First-principles data

formula & system & functional & remark & isotropic ²⁹Si hyperfine coupling a [MHz] & axial ²⁹Si hyperfine coupling b (A∥ = a + 2b) [MHz] \\
\hline
Si & germanium–cobalt defect pair (Ge_Si–Co_i), charge +1, spin 1, about C2v symmetry, nucleus: Si with 4 Si at 2.36 to 2.39 Å and 1 Co at 2.73 Å, 2.73 Å from the atom with the most spin & DFT-HSE06 & the isotropic part lacks core polarization & -7.19 & 0.67 \\